mTASK gives AuLiTi (I4mm) (remark: not the ground state) a density of states N(E) averaged over approximately EF ± 0.2 eV of 0.493 states/eV per atom, a mean Fermi velocity ⟨vF⟩ of 3.816 10⁵ m/s, a spin polarisation near the Fermi level of 31.38 % and a highest spin moment of any atom of 1.042 Bohr magnetons.
HSE06 hybrid DFT predicts that La2S2HF (Pmma) has an energy relative to the P-6m2 ordering of 4.454 meV atom⁻¹.
DFT (PBEsol) predicts that SnZrSe2S2 (P-4) (+1.6% biaxial strain in the (110) plane) has a strain-induced change in total energy of 1.021 meV atom⁻¹ and an average of the two in-plane principal stresses (tension taken as positive) of 0.465 GPa.
DFT (PBEsol) predicts that WTaC2 (Imm2) (on the lattice of TaWN2) has a theoretical Eg of 0.0 eV.
TPSS predicts that anatase-type SnO2 (I41/amd) (remark: doubtful: it includes the strain energy of another functional's geometry) has an E_form of -1.6 eV/atom. In the lab, SnO2 (rutile, P42/mnm) shows a formation enthalpy of -138.8 kcal/mol.
DFT (PBEsol) predicts that Bi4CuPd3Sr2 (P-4m2) (-1.6% uniaxial strain along [100]) (remark: doubtful) has a strain-induced change in total energy of 0.174 meV atom⁻¹.
r2SCAN meta-GGA gives Ga2In2GeO8 (C2/m) (-2% biaxial strain in the (001) plane) a strain-induced change in total energy of 9.104 meV atom⁻¹ and an average of the two in-plane principal stresses (tension taken as positive) of -5.600 GPa.
HSE06 hybrid DFT gives Al5As4Sb (I-4) (+2.25% uniaxial strain along [001]) a theoretical Eg of 1.9 eV.
HSE06 hybrid DFT gives Ti2Al2WRu3 (P4mm) a compression modulus of 224 GPa.
r2SCAN meta-GGA predicts that Ni6PtPd3 (Pm) (Pm order with 54% unlike pairs) has a magnetization M of 0.6 μB per atom.
SCAN gives Sc2O (P63mc) a density of states N(E) averaged over approximately EF ± 0.2 eV of 0.894 states/eV per atom.
r2SCAN meta-GGA predicts that Ru3NbTa2 (P4/mmm) has a volume per atom of 16 Å³ per atom.